DFT results

| Formula | Symmetry | System | Functional | Remark | Result |
|---|---|---|---|---|---|
| Pt$_2$AgCu$_3$ | #123 | - | EAM (force field) | - | volume 13.4 Å^3/atom |
| Sc6TeO12 | R-3 | at 4 GPa | PBEsol | - | volume 11.1 Å^3/atom |
| CsMg$_4$SbAs$_2$ | #123 | +2% equibiaxial strain in (100), other strain components zero | PBEsol | doubtful: two programs disagree under PBEsol | m$_h$* (harmonic average over directions) 0.421 mₑ |
| NaTaF$_6$ | #132 | - | r²SCAN | - | static dielectric constant κ 11.2 |